1. Na$_2$TlRhCl$_6$ (space group #146): r²SCAN+rVV10 shifted to the HSE06 gap refractive index at 589 nm (E ⊥ c) 2.03, index of refraction for c-polarized light (589 nm) 2.05